Compound & Case & Functional & Remark & Result \\
\hline
clean rutile TiO$_{2}$(110) & ordered monolayer of the thiol C12H10S (R-SH → RS* + H*, R = biphenyl-4-yl, H* on a surface anion), surface density 5.23 molecules per nm², 2 in each cell & r²SCAN+rVV10 on rev-vdW-DF2 geometries & not checked against measurements; sensitive to the slab's thickness; not every molecule is bonded to the surface; protons moved, so the layer isn't quite the equation's product & ΔE$_{rxn}$ per molecule (vs uncoated surface + gas, negative if favourable) -1.16 eV \\
clean wurtzite ZnO(10$\bar{1}$0) slab & ordered monolayer of the carboxylic acid C13H10O2 (R-COOH → RCOO* + H*, R = biphenyl-4-yl, H* on a surface anion), surface density 3.98 molecules per nm², 2 in each cell & BEEF-vdW on rev-vdW-DF2 geometries & not checked against measurements & ΔE$_{rxn}$ per molecule (vs uncoated surface + gas, negative if favourable) -2.31 eV \\
clean cobalt (0001) surface & ordered monolayer of the thiol C11H25NS (R-SH → RS* + ½ H2, R = 11-aminoundecyl), surface density 5.44 molecules per nm², 2 in each cell & r²SCAN+rVV10 on rev-vdW-DF2 geometries & not checked against measurements & ΔE$_{rxn}$ per molecule (vs uncoated surface + gas, negative if favourable) -2.71 eV; φ (uncoated substrate) 5.12 eV \\
clean copper (100) surface & ordered monolayer of the phosphonic acid C11H23O3P (R-PO(OH)2 → RPO3H* + ½ H2, R = undec-10-enyl), surface density 3.94 molecules per nm², 1 in each cell & optB88-vdW on rev-vdW-DF2 geometries & not checked against measurements & ΔE$_{rxn}$ per molecule (vs uncoated surface + gas, negative if favourable) -2.94 eV \\
clean gold (111) surface & ordered monolayer of the carboxylic acid C12H25NO2 (R-COOH → RCOO* + ½ H2, R = 11-aminoundecyl), surface density 5.49 molecules per nm², 2 in each cell & rev-vdW-DF2 & not checked against measurements; without the herringbone reconstruction & ΔE$_{rxn}$ per molecule (vs uncoated surface + gas, negative if favourable) -0.80 eV; area-normalized reaction energy with respect to the uncoated substrate and the vapor (negative values favorable) -4.4 eV/nm²; φ (uncoated substrate) 5.47 eV \\
bare WC(0001), ending in W & ordered monolayer of the amine C12H27N (R-NH2 → RNH2*, R = dodecyl), surface density 5.47 molecules per nm², 2 in each cell & rev-vdW-DF2 & not checked against measurements & ΔE$_{rxn}$ per molecule (vs uncoated surface + gas, negative if favourable) -1.93 eV; area-normalized reaction energy with respect to the uncoated substrate and the vapor (negative values favorable) -10.6 eV/nm²; φ (uncoated substrate) 5.15 eV \\
bare θ-TaN(0001), ending in Ta & ordered monolayer of the amine C10H6F17N (R-NH2 → RNH2*, R = 1H,1H,2H,2H-perfluorodecyl), surface density 3.84 molecules per nm², 2 in each cell & rev-vdW-DF2 & not checked against measurements; the uncoated surface has a lower, rebuilt form & ΔE$_{rxn}$ per molecule (vs uncoated surface + gas, negative if favourable) -1.88 eV; area-normalized reaction energy with respect to the uncoated substrate and the vapor (negative values favorable) -7.2 eV/nm² \\
clean nickel (111) surface & ordered monolayer of the phosphonic acid C12H11O3P (R-PO(OH)2 → RPO3H* + ½ H2, R = biphenyl-4-yl), surface density 3.21 molecules per nm², 1 in each cell & BEEF-vdW on rev-vdW-DF2 geometries & not checked against measurements & ΔE$_{rxn}$ per molecule (vs uncoated surface + gas, negative if favourable) -1.52 eV; φ (uncoated substrate) 5.28 eV \\
pristine (0001) surface of hexagonal La$_{2}$O$_{3}$ & ordered monolayer of the carboxylic acid C7H6O2 (R-COOH → RCOO* + H*, R = phenyl, H* on a surface anion), surface density 2.99 molecules per nm², 2 in each cell & optB88-vdW on rev-vdW-DF2 geometries & not checked against measurements; includes a rearrangement of the surface & ΔE$_{rxn}$ per molecule (vs uncoated surface + gas, negative if favourable) -2.43 eV \\
OH-terminated 4H-SiC(0001), one OH per outermost Si atom & ordered monolayer of the aminosilane C8H21NSi (O-H* + R-SiMe2(NMe2) → O-SiMe2R* + HNMe2, R = butyl), surface density 2.44 molecules per nm², 1 in each cell & optB88-vdW on rev-vdW-DF2 geometries & not checked against measurements; on the hexagonally stacked one of this polytype's two terraces & ΔE$_{rxn}$ per molecule (vs uncoated surface + gas, negative if favourable) -0.62 eV \\
unmodified TiN (100) surface & ordered monolayer of the thiol C6H5F9S (R-SH → RS* + ½ H2, R = 1H,1H,2H,2H-perfluorohexyl), surface density 2.8 molecules per nm², 1 in each cell & optB88-vdW on rev-vdW-DF2 geometries & not checked against measurements & ΔE$_{rxn}$ per molecule (vs uncoated surface + gas, negative if favourable) -1.95 eV \\
diamond(111), with one H on each top C atom & ordered monolayer of the alkene C12H7F17 (C-H* + R-CH=CH2 → C-CH2CH2R*, R = 1H,1H,2H,2H-perfluorodecyl), 2.61 molecules per nm², 1 per cell & r²SCAN+rVV10 on rev-vdW-DF2 geometries & not checked against measurements & ΔE$_{rxn}$ per molecule (vs uncoated surface + gas, negative if favourable) -1.08 eV \\